With r2SCAN+rVV10, we obtain for initially bare anatase TiO2(001), after adsorbing 3.1 HBr per nm² (1.28 nm² cell) (remark: a rebuilt layer, which a real surface needn't reach; the starting surface has a lower form) a mean Bader charge before the modification (surface Ti bonded to 1 Br of the added atoms) of 2.29 e, a mean Bader charge after the modification (surface Ti bonded to 1 Br of the added atoms) of 2.26 e, a mean length of the intact back bonds to O before the modification (surface Ti bonded to 1 Br of the added atoms) of 1.933 Å and a mean length of the intact back bonds to O after the modification (surface Ti bonded to 1 Br of the added atoms) of 1.924 Å.

Calculations on an ordinary near-interfacial Si-Si bond in atomistic model 2 of SiO2 on a Si(001) substrate (1.9 Å into the Si from interface 1, total charge +1, reaction: Si-H-Si → Si-Si + H on a nearby anion) with HSE06 + transition-state theory with a kT/h prefactor (remark: one path at one site in one model; the products have a lower arrangement; not checked against measurements) yield a log10 of the zero-point-corrected reverse rate per second (at 125 °C) of 6.5 and a log10 of the zero-point-corrected reverse rate per second (at 400 °C) of 9.4.

With DFT-r2SCAN, we obtain for an In atom (bonded to 6 O; 2.21 Å from the defect) at an O vacancy with one H 4.0 Å away (charge +1; as H on metal; the missing O was bonded to 1 In and 2 Zn; the metals nearest to the vacant site are Zn at 1.8 Å, In at 2.2 Å, Zn at 2.3 Å, In at 2.8 Å and Ga at 3.1 Å) in melt-quenched amorphous InGaZnO4 (quench rate 270 K/ps) (remark: not checked against measurements; a learned potential made the glass; includes a lasting rearrangement of the glass; without the cell's charged background, about 0.2 eV higher per unit of positive charge; with the core hole its sign may differ) an initial-state In 1s binding-energy shift (relative to its element's mean in the defect-free film) of 0.51 eV and an initial-state In 1s binding-energy shift (relative to the same atom without the defect) of 0.56 eV.

With DFT-HSE06, we obtain for a nearest-neighbor Sn_Hf–Ti_Hf pair in baddeleyite-type HfO2 (charge -1, spin 1/2, about C1 symmetry, nucleus: O with 1 Ti at 2.02 Å and 2 Hf at 2.03 to 2.09 Å, 2.02 Å from the atom with the most spin) a principal ¹⁷O hyperfine value (smallest in size) of 1.01 MHz, a principal ¹⁷O hyperfine value (middle in size) of 5.44 MHz, a principal ¹⁷O hyperfine value (largest in size) of 7.55 MHz and a core-polarization part of the isotropic ¹⁷O hyperfine coupling of -0.37 MHz.

With CCSD(T) with measured sublimation enthalpies and rev-vdW-DF2's formation energy of the solid, we obtain for the overall deposition reaction Ti(CH3)Cl3(g) + 4 SiH2Cl2(g) → TiSi2(s) + 2 SiCl2(g) + CH4(g) + 7 HCl(g) a reaction enthalpy at 298 K of 6.57 eV.

Calculations on the surface reaction SiCl3I_ads → SiCl3_ads + I_ads on NiSi(010) terminated by both Ni and Si atoms (axis convention b < a < c) with rev-vdW-DF2 yield a Si-I distance in the transition state (breaking bond) of 2.59 Å, a magnitude of the transition state's imaginary frequency (rigid slab) of 97 cm-1, a net Bader charge on the adsorbate in the transition state of -0.12 e and a zero-point correction to the forward barrier of -0.02 eV.

With rev-vdW-DF2, we obtain for solid Bi(C9H18NSe2)3 (C9H18NSe2 has SMILES CCCCN(CCCC)C(=[Se])[Se-]) (molecular crystal, space group P-1, 4 formula units per primitive cell, an ordered model of a disordered crystal) a mean Bi-Se bond length of 2.964 Å, a shortest intermolecular H-H contact of 2.05 Å, a shortest intermolecular C-H contact of 2.71 Å, a shortest intermolecular Se-H contact of 2.87 Å and a shortest intermolecular Bi-Se contact of 3.25 Å.

With ωB97M-V/SMD//B3LYP-D4, we obtain for the aqueous peroxyacetic-acid/HF oxidation of the Ge-Si bond in GeH(SiH3)(OH)-SiH3 (a SiGe cluster model) (3 further explicit waters, etchant at 1 mol/L, its parts already together, multistep oxidation) (remark: this method missed its lab check) an electronic energy of the reactant complex relative to the separated reactants of -39.3 kJ/mol, an electronic energy of the first transition state relative to the separated reactants (Si-O forms and 3 H transfers) of 10.9 kJ/mol, an electronic energy of the intermediate relative to the separated reactants (with the bond whole) of 4.6 kJ/mol, an electronic energy of the second transition state relative to the separated reactants (Ge-O forms, Ge-Si breaks, O-O breaks and 3 H transfers) of 21.0 kJ/mol and an electronic energy of the product complex relative to the separated reactants of -503.6 kJ/mol.

Calculations on the gas-phase dissociative electron attachment e⁻ + BH(iPr)2 → BH(iPr) + iPr⁻ with PBE0-D3(BJ)//ωB97X-D3(BJ) (remark: not checked against measurements) yield a thermochemical threshold energy at 0 K of 4.37 eV.

Calculations on an ordered monolayer of the thiol C6H6S (R-SH → RS* + ½ H2, R = phenyl) on bare TiC(100) surface (3.06 molecules per nm², 2 per cell) with r2SCAN+rVV10 on rev-vdW-DF2 geometries (remark: this kind of calculation missed its lab check; such changes were mostly too negative) yield a change in work function on coating of -1.51 eV.

Calculations on Mn_Ga in zincblende GaAs (charge 0, spin 2, about C3v symmetry, nucleus: As with 3 Ga at 2.43 to 2.44 Å and 1 Mn at 2.52 Å, 2.52 Å from the atom with the most spin) with r2SCAN on HSE06 geometries (remark: rough, as it's sensitive to the k-mesh; the isotropic part lacks core polarization; in a test radical the isotropic part was over 25% off the all-electron value) yield an isotropic ⁷⁵As hyperfine coupling a of 1.68 MHz and an axial ⁷⁵As hyperfine coupling b (A∥ = a + 2b) of -11.6 MHz.

Calculations on the dissociation of adsorbed H2O into adsorbed OH and H on F-precovered Ru(0001) (11.8 F atoms per nm²) (1.02 nm² cell) with rev-vdW-DF2 (remark: not checked against measurements) yield a reaction energy (each species adsorbed separately) of 1.53 eV.

Calculations on an N vacancy with added 2 H near the interface of Si3N4 on the polar faces of GaN (1.4 Å into the GaN from interface 1, the Ga face, (0001), of GaN against Si3N4) with DFT-r2SCAN (remark: one site in one model; its depth differs with its charge; not checked against measurements) yield a binding energy (positive if bound) relative to 2 separate atoms of interstitial H 4.9 Å into the GaN (Fermi level at the CBM of GaN) of 2.89 eV.

Calculations on dissolved Rh in ZrSi2 (Cmcm) (rich limits set by the pure elements or spontaneous vacancies, ignoring other compounds) with RPBE on r2SCAN geometries (remark: not checked against measurements) yield an equilibrium activation energy of diffusion as an interstitial, from its most stable site (Zr-rich) of 3.04 eV and an equilibrium activation energy of diffusion as an interstitial, from its most stable site (Si-rich) of 2.92 eV.

Calculations on an O atom (bonded to 4 Zn; 3.28 Å from the defect) at an O vacancy with one H 2.4 Å away (charge -1; as H on metal; the missing O was bonded to 2 In, 1 Ga and 1 Zn; the metals nearest to the vacant site are In at 1.7 Å, Ga at 1.9 Å, Zn at 2.3 Å, In at 2.6 Å and Zn at 3.4 Å) in amorphous In-Ga-Zn oxide (In:Ga:Zn = 1:3:6) with DFT-r2SCAN (remark: not checked against measurements; a learned potential made the glass; it may ionize in a larger cell; metals trap two of the electrons, and in HSE06 such forms are almost never as stable as charge +1; without the cell's charged background, about 0.2 eV higher per unit of positive charge; with the core hole its sign may differ) yield an initial-state O 1s binding-energy shift (relative to its element's mean in the defect-free film) of 0.37 eV and an initial-state O 1s binding-energy shift (relative to the same atom without the defect) of 0.33 eV.

Calculations on the band of the bend of OH bonded to Si (mixed with the Si-O stretch of OH bonded to Si; motion of the slab's own bonds; 4 modes per cell) at the reacting site before the step O-H* + MoOCl4 → O-MoOCl3* + HCl on α-cristobalite SiO2(101) surface with 4.9 single silanol groups per nm² (1.6 nm² cell) with r2SCAN+rVV10 (remark: such values missed their lab check in r2SCAN+rVV10) yield a harmonic wavenumber of the band's lowest mode of 980 cm-1 and a harmonic wavenumber of the band's highest mode of 985 cm-1.

Calculations on the removal of one surface atom as GaF3(g) on GaN(0001) surface precovered with 3/4 ML NH2 and 1/4 ML NH3 atop Ga, with 3.8 HF per nm² then adsorbed (1.05 nm² cell) with HSE06//r2SCAN+rVV10 (remark: not checked against measurements; an upper bound; the polar slab has an unscreened field) yield a removal energy (at the easiest site found, with any ligands taken from the surface) of 7.02 eV.

With r2SCAN ΔSCF on HSE06 geometries, we obtain for an O atom (bonded to 2 Si at 1.61 to 1.70 Å with an angle of 161°; 1.7 Å from the defect's centre; at the Si0.5Ge0.5/SiO2 interface at the channel's lower face) at a Si dangling bond (backed by one Ge, one O and one Si) (charge -1; at the Si0.5Ge0.5/SiO2 interface at the channel's lower face) in a stack of HfO2/SiO2 dielectric stack on the (001) surface of Si0.5Ge0.5 constrained in plane to the Si lattice constant (remark: atoms' shifts narrowly missed their lab check; one small model of the interface; the alloy is an ordered stand-in) a core-level O 1s binding-energy shift (relative to the mean line inside the amorphous SiO2 on the channel's upper face without the defect) of -2.22 eV.

With ωB97X-D3(BJ), we obtain for the gas-phase ligand exchange Pt(MeCp)(CH3)3 + SiCl4 → Pt(MeCp)(CH3)2Cl + SiCl3CH3 a Pt-Cl distance (new bond in the first product) of 2.32 Å, a Pt-Cl Mayer bond order (new bond in the first product) of 0.79, a Hirshfeld charge on the Pt in the first product of 0.49 e, a Si-C distance (new bond in the second product) of 1.84 Å, a Si-C Mayer bond order (new bond in the second product) of 1.18 and a Hirshfeld charge on the Si in the second product of 0.36 e.

Calculations on Sn_Zr in monoclinic ZrO2 (net spin 1 μB at charge +1 and 0 μB at charge 0) with HSE06 + one-dimensional multiphonon theory (remark: the host also self-traps holes; from an extrapolated curve; such values missed their lab check badly, and real capture can be far faster) yield a direct multiphonon capture cross-section at 300 K (hole capture at charge 0) of 9.1e-16 cm², a direct multiphonon capture cross-section at 150 K (hole capture at charge 0) of 1.6e-16 cm², a direct multiphonon capture cross-section at 450 K (hole capture at charge 0) of 2.2e-15 cm², a direct multiphonon capture coefficient at 300 K (hole capture at charge 0) of 5.8e-09 cm³/s and an activation energy of the capture cross-section near 300 K (hole capture at charge 0) of 0.06 eV.

Calculations on an O atom (bonded to 2 Ga and 2 Zn; 3.17 Å from the defect) at an O vacancy holding two H (charge 0; as two H on metals; the missing O was bonded to 2 Ga and 1 Zn; nearest metals Zn at 1.7 Å, Ga at 2.3 Å, Ga at 2.3 Å, Zn at 3.4 Å and Ga at 3.4 Å) in amorphous Ga-Zn mixed oxide with a molar Ga-to-Zn ratio of 1:2 with DFT-r2SCAN (remark: not checked against measurements; a learned potential made the glass; with the core hole its sign may differ) yield an initial-state O 1s binding-energy shift (relative to its element's mean in the defect-free film) of -0.10 eV and an initial-state O 1s binding-energy shift (relative to the same atom without the defect) of 0.06 eV.

Calculations on W diffusing by the vacancy mechanism in IrSi (Pnma, orthorhombic) (on Ir's site, paired with a vacancy of Ir, axes b < a < c, rich limits set by the pure elements or spontaneous vacancies, ignoring other compounds) with optB86b-vdW on r2SCAN geometries (remark: the same calculation in r2SCAN missed its lab check; a lower path may be missing; diffusion in real samples may be far faster) yield an activation energy of diffusion with equilibrium vacancies (Ir-rich) of 4.68 eV and an activation energy of diffusion with equilibrium vacancies (Si-rich) of 3.38 eV.

Calculations on an adlayer of NO on Si/Ti-terminated Ti5Si3(0001) (1.44 nm² cell) with RPBE//rev-vdW-DF2 (remark: not checked against measurements; the surface itself rearranges; at best metastable in rev-vdW-DF2; the program warned about an electronic state) yield a mean adsorption energy per adsorbate (negative if bound) (8.3 per nm²) of -1.94 eV.

With PBE0-D3(BJ)//ωB97X-D3(BJ), we obtain for an intermediate of the gas-phase ligand exchange Al(C2H5)2(CH3) + Al(CH3)3 → Al(C2H5)(CH3)2 + Al(C2H5)(CH3)2 (singlet, with both the old and the new bonds) (remark: not checked against measurements) an enthalpy at 298 K relative to the separated reactants of -97.6 kJ/mol.